Calculated properties

When substitutional Hf on the Al site in α-Al2O3 (charge 0, spin 1/2, about C3 symmetry, nucleus: O with 4 Al at 1.86 to 1.98 Å, 3.3 Å from the atom with the most spin, mean of 3 alike) is calculated with HSE06 hybrid DFT, the smallest-magnitude principal value of the ¹⁷O hyperfine tensor is -19.8 MHz, the principal component of A(¹⁷O) with the second-largest magnitude is -19.9 MHz, the ¹⁷O HFC principal value Aii (greatest in magnitude) is -25.4 MHz and the core correction A1c to the ¹⁷O Fermi-contact hyperfine coupling is 0.93 MHz.
When the reaction Si-C + HF → Si-F + H-C of one molecule with one Si-C bond in hydrogenated amorphous silicon-carbon alloy (a-SiC:H) with 42 at.% H (model composition Si40C44H60) (at one 1.95 Å bond picked as typical, with the attacked Si bonded to 1 H and 3 C, and the leaving C to 4 Si at angles of 108°, 109° and 110° to the bond, in the product) is calculated with r²SCAN+rVV10 (remark: the glass is a bond-switching model), the Si–C distance (attacked atom to leaving atom) is 3.41 Å, the Si(attacked)–F(molecule) distance is 1.62 Å, the d(F_molecule–H_transferred) is 2.02 Å and the d(C_leaving–H_transferred) is 1.09 Å.
When Ca vacancy in Al4Ca (space group I4/mmm) is calculated with r2SCAN meta-GGA, the relaxation volume V_rel calculated with a supercell of 180 lattice sites is -2.9 Å3 and the minimum distance between the vacant lattice site and Al is 3.26 Å.
When the gas-phase reaction RuO4 + Si(NH2)4 → RuO3(NHSi(NH2)3)(OH) (second reactant: a molecular model of an amino group; surface modeled: silicon nitride) is calculated with ωB97X-D3(BJ) (remark: a species has a lower, rearranged form), the reaction entropy change ΔS at 298 K and a pressure of 1 bar is -135.0 J/(mol K) and the ΔZPE_rxn is 2.6 kJ/mol.
When the model's 22 Si atoms bonded to three Si and one N in the Si in a stack of (111)Si/Si3N4 structure is calculated with PBEsol on HSE06 geometries (remark: atoms' shifts narrowly missed their lab check; one small model of the interface; the frozen core made Si's shifts 12% too large in test molecules), the mean initial-state Si 2p core-level shift (CLS), referenced to the average BE inside the Si is 0.36 eV, the lowest initial-state Si 2p BE shift with respect to the average line position in the Si interior is 0.00 eV and the initial-state Si 2p binding energy shift (maximum value, zero at the mean line inside the Si) is 0.85 eV.
We ran B2GP-PLYP-D3(BJ)//ωB97X-D3(BJ) on the gas-phase dissociative electron attachment e⁻ + HfCpMe2 → HfCpMe + CH3⁻ (remark: not checked against measurements) and found that its thermodynamic energy threshold E_thr at 0 K is 3.18 eV.
When P21/c HfO2 with 6.25% of the cations replaced by Mg, charge-balanced by O vacancies at 3.12% site concentration (fully relaxed, single Hf30Mg2O62 SQS) is calculated with r²SCAN+rVV10, the average dynamical charge of Mg, Born (transverse) is 2.24 e, the average dynamical charge of Hf, Born (transverse) is 5.06 e and the average dynamical charge of O, Born (transverse) is -2.52 e.
When Sn/h-BN free-standing monolayer with a pentagon-heptagon grain boundary, tilt angle 21.8°, homoelemental N-N bonds (one Sn atom) (where the adatom comes to rest after approaching the upper face) is calculated with r²SCAN+rVV10 (remark: this method missed its lab check), the h above the central plane of the sheet is 2.12 Å.
When a top Al atom (originally bonded to 5 F) carrying 3 H (the surface has 3 F fewer) on α-AlF3(11-20) (A = 1.39 nm² per surface cell) is calculated with r²SCAN+rVV10 (remark: a state may be metastable), the atoms-in-molecules (AIM) Bader charge of Al is 2.45 e, the net Bader charge of all ligands is -2.28 e, the distance the Al atom is displaced outwards is -0.05 Å, the shortest Al–surface bond length is 1.81 Å and the residual coordination number of the Al atom to the surface is 2.
We ran r2SCAN meta-GGA on S substituting for Ti at the metastable form of the coincidence interface of C54 TiSi2(001) with N-terminated wurtzite AlN(000-1) (substituting on the most open Ti site, one solute atom per 0.79 nm², matched at 4:9 surface cells, rotated by 0.1°, AlN strained by 2.5% and 1.9%, with a the shortest axis and c the longest) (remark: not checked against measurements; an idealized interface, with no sites tried inside the AlN; the clean interface may be only metastable; the solute relaxes over 1 Å off that site) and found that its energy of the segregated solute minus that of the solute on a substitutional site in bulk TiSi2 is -2.69 eV.
We ran GGA-PBEsol on the band of the antisymmetric Si-H stretch of SiH3 bonded to Si (2 modes per cell) at the reacting site after the step Si2H6(g) → Si2H5* + H* (at the two atoms of one dimer (bare Si and bare Si)) on Si(001)-(2×1) surface terminated with hydrogen except at the reaction site (A_cell = 2.4 nm²) (remark: not checked against measurements; the product may have lower forms; rough, from few k-points) and found that its absolute IR intensity A per cell (E ∥ surface, both directions summed) is 130 km/mol.
We ran transition-state theory on optB88-vdW//r²SCAN+rVV10 on the reaction [C2F3O2]* + Hf(NMe2)4 → NMe2* + [C2F3O2]Hf(NMe2)3 (Hf(NMe2)4 = tetrakis(dimethylamido)hafnium) at a full inhibitor layer of CF3COOH (bound by CF3COOH + OH* → C2O2F3* + H2O; 3.4 per nm²) on a-SiO2 with a surface OH coverage of 4.1 per nm² (cell footprint 1.45 nm², gas pressure set to 10 Pa) (remark: not checked against measurements; a higher saddle may lie on the way; from a constrained structure, not a true saddle; one patch of a glass that a learned potential made; the by-product is still bonded; the separated products may be too high; the slab has a lower form; with estimated vibrations) and found that its lg(r_net / s⁻¹) per site, competing pathways excluded, T = 150 °C is 2.8, its lg(r_net / s⁻¹) per site, competing pathways excluded, T = 250 °C is 1.2 and its lg(r_net / s⁻¹) per site, competing pathways excluded, T = 350 °C is 0.2.